Calculated properties

crystal  space group  method  remark  formation energy [eV/atom]
La₂RuAlO₆  P4/mmm  PBEsol  -  -2.7
MnCo₄  R3̄m  PBEsol  doubtful  0.0
GeSiCSn  P3m1  PET-OMat-S (machine-learned potential)  -  0.4
Ta₃W₂C₅  R3̄m  PBEsol  -  -0.3
BHfN2Cl  I-4m2  vdW-DF-cx  -  -1.5
SnZrGe₂  P4̄m2  RPBE  -  0.2
cubic perovskite CaNbO₃  -  PBEsol  -  -2.8
Ga₂GeSiO₇  Cm  SevenNet-0+D3(BJ) (machine-learned potential)  -  -2.1
WPdGe  P4/nmm  PET-OMAD-S (machine-learned potential)  -  0.0
Ba₄ZrO₆  R3̄c  RPBE  doubtful: it includes the strain energy of another functional's geometry  -2.6
Ge₂V₂Te₅  P3̄m1  LDA  doubtful: it includes the strain energy of another functional's geometry  0.0
K2ZrMoO6  P4/mmm  PBEsol  doubtful: it includes the strain energy of another functional's geometry  -2.4
Sr₂HfZrO₆  Pmm2  PBEsol  -  -3.4
PbMg₅S₃Se₃  Cm  PET-MAD-S 1.6+D3(BJ) (machine-learned potential)  -  -1.4
tin triphosphide  R3̄m  PBEsol  doubtful: it includes the strain energy of another functional's geometry  0.0
SnGe₃Si₂N₈  Pm  MACE-MPA-0 (machine-learned potential)  -  -0.4
PdPtGeSi  Pm  AM05  doubtful: it includes the strain energy of another functional's geometry  -0.6
LiBa6Sc  P-6m2  PET-MAD-S 1.6 (machine-learned potential)  -  0.2
half-Heusler TiFeSb  -  AM05  -  -0.3
Sc₃AlO₆  R3  revTPSS  doubtful: it includes the strain energy of another functional's geometry  -3.4
Ag₃FBr₂  P3̄m1  SevenNet-0 (machine-learned potential)  -  -0.6
La₂NiAlO₆  P4/mmm  PBEsol  -  -2.8
CoCu2Ag3In6  P2/m  r2SCAN  doubtful: it includes the strain energy of another functional's geometry  0.0
ThGa  Pnma  PBEsol  -  -0.5
La₂ZnVO₆  R3̄  PBE+U  -  -3.1
WSnS₄  P2/m  PBE  doubtful: it includes the strain energy of another functional's geometry  -0.4
HfB12  Fm-3m  PET-OMat-S (machine-learned potential)  -  -0.2
P₄O₃S₃  C2  optB88-vdW  doubtful: it includes the strain energy of another functional's geometry  -0.9
ZrMoN₂  R3̄m  PBE  doubtful: it includes the strain energy of another functional's geometry  -0.9
ordered PbS₀.₅Se₀.₅  Pmm2  AM05  -  -0.6
Ga₂AlInAsP₃  Cm  MACE-MPA-0 (machine-learned potential)  -  -0.4
Mo₃Ag  Pm3̄n  PBEsol  doubtful: it includes the strain energy of another functional's geometry  0.4